non-crystalline aluminum boron silicon oxide (Al0.42B0.42Si0.16O1.58) was studied in r2SCAN+rVV10 (remark: a learned potential made the glass), where its dens. equals 2.370 g/cm³, its Young's modulus E equals 70.9 GPa, its average coordination number of the cations equals 3.75, its mean bond distance equals 1.624 Å and its energy of formation from the elements equals -2.85 eV/atom.

Within r2SCAN+rVV10, non-crystalline Sb-Se-As (37 at.% Se and 25 at.% As, balance Sb) (remark: a learned potential made the glass) is found to have a dens. of 5.344 g/cm³, a Young's modulus E of 24.5 GPa, an average coordination number of 2.74, a mean bond distance of 2.646 Å and an energy of formation from the elements of -0.0492 eV/atom.

amorphous Si42Te58 was studied in r2SCAN+rVV10 (remark: a learned potential made the glass), where its dens. equals 4.272 g/cm³, its Young's modulus E equals 23.6 GPa, its average coordination number equals 2.85, its mean bond distance equals 2.509 Å and its energy of formation from the elements equals 0.0342 eV/atom.

amorphous Ti63Al28Ta9 oxide was studied in r2SCAN+rVV10 (remark: a learned potential made the glass), where its dens. equals 4.208 g/cm³, its Young's modulus E equals 122 GPa, its average coordination number of the cations equals 5.36, its mean bond distance equals 1.914 Å and its energy of formation from the elements equals -3.24 eV/atom.